Computed values

[PET-MAD-S 1.6+D3(BJ) (machine-learned potential)] HgInGaTe₄ [Aem2]: average volume per atom = 33.2 Å3/atom
[PBE+D3] ordered Hg₀.₅Mg₀.₅Se [P3m1]: average volume per atom = 27.6 Å3/atom
[PBE] WTi₂VO₈ [C2/m], +0.5% biaxial strain in the (010) plane: average volume per atom = 11.0 Å3/atom
[MACE-MPA-0 (machine-learned potential)] GdCuSn [P6₃mc], -1% uniaxial strain along [1-100]: average volume per atom = 22.3 Å3/atom